DFT results

At the SevenNet-l3i5 (machine-learned potential) level, hexagonal Zn2CuGe (space group P63/mmc) (remark: without LO-TO splitting) shows a highest optical phonon frequency at Γ of 208 1/cm.